Simulation summary

Task: estimate the PBEsol ΔSCF on r2SCAN+rVV10 geometries result for an S atom (in CH3O3S; bonded to 3 O and C) of reacted MeSO3H (split into CH3O3S (on Hf) and H (on O)) on OH-terminated m-HfO2(-111) (terminal OH: 2.3 nm⁻², bridging OH: 2.3 nm⁻²) (adsorbate coverage of 0.76 per nm²) (remark: not checked against measurements; other products may be lower).
Answer: S 2p3/2 core-level shift relative to S bonded to 3 O and C in gas-phase MeSO3H -1.51 eV

Q: What does transition-state theory on rev-vdW-DF2//r2SCAN+rVV10 give for the etch step H2O2(g) → H2O (near the surface, with no covalent bond to it) + O (on the site's own Si and its neighbour Si), with the surface's Si-Si parted (the first reaction of H2O2 near the Si-Si back bond of (*O)(*Si)(*SiH)SiH; O inserted in one of its back bonds) on Si(100)-(2×1) surface with every surface dimer terminated by one H per atom (cell area 1.18 nm²) (remark: r2SCAN+rVV10 missed its lab check on barriers; another bond may react more easily)?
A: The base-10 logarithm of the forward rate per unoccupied site in s⁻¹, from the gas at 1 Torr, 25 °C is 0.7, the base-10 logarithm of the forward rate per unoccupied site in s⁻¹, from the gas at 1 Torr, 250 °C is 1.4, the base-10 logarithm of the forward rate per unoccupied site in s⁻¹, from the gas at 1 Torr, 600 °C is 1.9, the log10 of the rate constant (s⁻¹) from the adsorbed state at 25 °C is 6.7, the log10 of the rate constant (s⁻¹) from the adsorbed state at 250 °C is 9.1 and the log10 of the rate constant (s⁻¹) from the adsorbed state at 600 °C is 10.4.

Task: estimate the HSE06 hybrid DFT result for the titanium interstitial in ZnInGaO4 in R3m, #160 (remark: the guest may have taken a host atom's site; this charge state isn't settled).
Answer: d_NN(Ti–O) at q = +4 1.80 Å and d_NN(Ti–O) at q = +3 1.84 Å

Q: What does harmonic transition-state theory on rev-vdW-DF2 give for the fragmentation of adsorbed SiH3CH3 into CH3 and SiH3 adspecies on Si-terminated NiSi2(111) (remark: this method missed its lab check on barriers)?
A: The log₁₀ of the forward rate constant k_f (s⁻¹) at 200 °C is -5.0, the log₁₀ of the forward rate constant k_f (s⁻¹) at 300 °C is -2.1, the log₁₀ of the forward rate constant k_f (s⁻¹) at 400 °C is 0.0, the 300 °C reverse rate constant per site at unit coverages, log10(k/s⁻¹) is -8.9 and the log10 of the fraction of gas-phase collisions with the surface that lead to reaction at 300 °C is -14.7.

Q: What does r2SCAN+rVV10 give for a parallel bilayer of H-MoTe2 in AbA AbA stacking (compressive normal stress of 0.5 GPa across the layers, letters run bottom to top, capital letters denote anions) (remark: not checked against measurements)?
A: The generalised stacking-fault enthalpy measured from the AbA BcB registry is 106.09 meV per unit cell and the vdW gap d_vdW (atomic plane to atomic plane) is 4.160 Å.

Q: What does ωB97M-V/C-PCM//B3LYP-D4 give for Si-Si cleavage by OH⁻(aq) in SiGe modeled as the SiH(GeH3)2-SiH3 cluster (extra explicit waters: 3, etchant: 1 M, mechanism: associative) (remark: this method missed its lab check)?
A: The ΔG(separated reactants → reactant complex) at 25 °C is 42.1 kJ mol⁻¹, the relative Gibbs energy of TS1 (Si-O formation, 25 °C, separated reactants taken as zero) is 43.7 kJ mol⁻¹, the G(first intermediate, adduct) − G(separated reactants) at 25 °C is 14.3 kJ mol⁻¹, the Gibbs free energy of TS2 (Si–Si bond cleavage) relative to the separated reactants at 25 °C is 50.8 kJ mol⁻¹, the free energy of intermediate 2, with the bond cleaved and a new group on the centre, relative to the isolated reactants at 25 °C is 37.0 kJ mol⁻¹ and the relative Gibbs energy of the post-reaction complex (25 °C, separated reactants as zero) is -57.4 kJ mol⁻¹.

Task: estimate the r2SCAN+rVV10 result for a free-standing (111) film of 4 cation layers cut from polar orthorhombic (Pca21) ZrO2 (polar axis c, with 1 × (F⁻ added on the positive face and O replaced by F on the negative face) per 46 Å² cell) (remark: not checked against measurements).
Answer: tensile surface stress along the 7.17 Å in-plane lattice vector (compression negative) 4.24 N/m, tension-positive surface stress at right angles to the cell's 7.17 Å side 2.97 N/m and magnitude of the shear component of the surface stress along the 7.17 Å axis 0.17 N/m

Q: What does DFT (PBEsol) give for perovskite SrTiO3 with 1 Zn for Ti and 2 Nb for Ti in 4 formula units (lowest arrangement found, stress-free, space group P1, pseudocubic axes a ≤ b ≤ c) (remark: the same calculation in r2SCAN+rVV10 missed its lab check; the cell is polar, so this may be a frozen ferroelectric's response; omits the quantum motion that keeps real SrTiO3 non-polar)?
A: The soft-mode frequency along the a axis is 73 1/cm, the soft phonon frequency for polarization along b is 60 1/cm, the c-axis soft-mode frequency is 189 1/cm, the soft-mode fraction of the ionic dielectric constant along a is 0.39, the relative weight of the soft mode in the phonon part of the permittivity (E ∥ b) is 0.20 and the relative contribution of the soft mode to the lattice dielectric constant along c is 0.27.

Task: estimate the optB88-vdW//rev-vdW-DF2 result for surface decomposition of SiCl4* to SiCl3* + Cl* on the Si termination of Mo3Si(110) (remark: not checked against measurements).
Answer: reaction energy at infinite separation of the adsorbed species -1.14 eV

Task: estimate the scalar-relativistic r2SCAN result for the titanium–chromium neutral-atom pair in isolation (for the lowest-energy unrestricted determinant found) (remark: spin-contaminated, so the true ground state's may differ).
Answer: twice the total spin projection (2S_z) at 1.6 Å 2 and twice the total spin projection (2S_z) at 1.8 Å 2

Q: What does optB88-vdW//r2SCAN+rVV10 give for the reaction [C5H9O2]* + MoO2Cl2 → Cl* + [C5H9O2]MoO2Cl at a full inhibitor layer of pivalic acid (bound by tBuCOOH + OH* → C5H9O2* + H2O; 3.6 per nm²), less one molecule per cell, on amorphous Al2O3 with 7.2×10¹⁴ OH/cm² (supercell area of 1.11 nm²) (remark: not checked against measurements; one patch of a glass that a learned potential made; the slab has a lower form)?
A: The reaction energy to the fully separated products, referenced to the separated reactants is 1.37 eV.

Task: estimate the r2SCAN+rVV10 result for the reaction O-Si(SiCl3)Cl2* + H2O → O-Si(SiCl3)Cl(OH)* + HCl (co-reactant's ligand exchange; following O-H* + Si2Cl6 → O-Si(SiCl3)Cl2* + HCl; the grafted Si is bonded to one O of the surface; SiCl3 = trichlorosilyl) on a-SiO2 surface, OH coverage 4.1 nm⁻² (surface supercell of 1.45 nm²) (remark: one patch of a glass that a learned potential made).
Answer: ZPE shift of the forward reaction barrier, from the adsorbed state -0.03 eV, ΔE_ZPE of the TS with respect to the separated reactants 0.07 eV, change in the pre-reaction adsorption energy on including ZPE 0.10 eV and change in the reaction energy on including ZPE, for separated reactants going to separated products -0.04 eV